crystal & symmetry & theory & excess of the least direct gap over the band gap by DD-r2SCANH [eV] \\
\hline
Li$_3$CuGa$_2$Al$_2$Ge$_8$N$_{16}$ & #1 & DD-r2SCANH with spin-orbit coupling & 0.00 \\